According to DFT-PBE, NbBa$_2$SbO$_6$ (space group R3) has a density of 5.76 g/cm³, an E$_{compound}$ − E$_{competing}$ phases of 80 meV atom⁻¹ and an E$_{coh}$ of 5.68 eV per atom.
At the DFT-r2SCAN level, LiCN (space group Pmmn) shows a density of 1.53 g/cm³, an E$_{compound}$ − E$_{competing}$ phases of 352 meV atom⁻¹ and an E$_{coh}$ of 4.95 eV per atom. Measurements on LiCN (Pnma) find a density of 1.075 g/cm³ (298 K).
At the r²SCAN+D4 level, AsPS$_3$ (space group P1) shows a density of 2.80 g/cm³ and an E$_{compound}$ − E$_{competing}$ phases of 51 meV atom⁻¹.
At the DFT-r2SCAN level, Sc$_2$RuAg$_3$ intermetallic (space group P4/mmm) shows a density of 8.02 g/cm³, an E$_{compound}$ − E$_{competing}$ phases of 12 meV atom⁻¹, an E$_{coh}$ of 4.19 eV per atom and a density of states at the Fermi level of 0.35 per eV per atom.
At the DFT-r2SCAN level, lithium boride (LiB) (space group P6$_3$/mmc) shows a density of 1.36 g/cm³, an E$_{compound}$ − E$_{competing}$ phases of 22 meV atom⁻¹, an E$_{coh}$ of 4.10 eV per atom and a density of states at the Fermi level of 0.17 per eV per atom.
At the DFT-r2SCAN level, rhodium hydride (Rh$_3$H$_8$) (space group I4/mmm) shows a density of 7.17 g/cm³, an E$_{compound}$ − E$_{competing}$ phases of -31 meV atom⁻¹, an E$_{coh}$ of 3.21 eV per atom and a density of states at the Fermi level of 0.13 per eV per atom.
According to optB86b-vdW, AuGeAs (space group Cc) has a density of 8.78 g/cm³ and a density of states at the Fermi level of 0.008 per eV per atom.
According to DFT-r2SCAN, CaTl$_2$Pb intermetallic (space group P4mm) has a density of 9.51 g/cm³, an E$_{compound}$ − E$_{competing}$ phases of 10 meV atom⁻¹, an E$_{coh}$ of 2.59 eV per atom and a density of states at the Fermi level of 0.51 per eV per atom.
According to r²SCAN+rVV10, AuAlSe2 (space group P-4m2) has a density of 6.62 g/cm³ and an E$_{coh}$ of 3.74 eV per atom.
At the r²SCAN+rVV10 level, Ba2AgF7 (space group P-1) shows a density of 5.39 g/cm³, an E$_{compound}$ − E$_{competing}$ phases of 42 meV atom⁻¹ and an E$_{coh}$ of 4.39 eV per atom.
At the DFT-r2SCAN level, sodium scandium sulfide (NaScS$_2$) (space group Fd$\bar{3}$m) shows a density of 2.76 g/cm³, an E$_{compound}$ − E$_{competing}$ phases of 14 meV atom⁻¹ and an E$_{coh}$ of 4.76 eV per atom.
At the DFT-r2SCAN level, W$_3$Re intermetallic (space group Pm$\bar{3}$n) shows a density of 19.45 g/cm³, an E$_{compound}$ − E$_{competing}$ phases of 36 meV atom⁻¹, an E$_{coh}$ of 7.83 eV per atom and a density of states at the Fermi level of 0.81 per eV per atom.